Crystal, Space group, System, Theory, Remark, Result
LiLa2FeO6, R-3, "Ti substituting for Li, 1 in 4", r²SCAN+rVV10, not the ground state, net spin moment of the cell 15 μB; largest spin moment on one atom 3.210 μB
Mn3Fe3Ge2, P-6m2, "As on the Ge site (site 1 of 2), 1 in 6", SOGGA11, doubtful, net spin moment of the cell 35.17 μB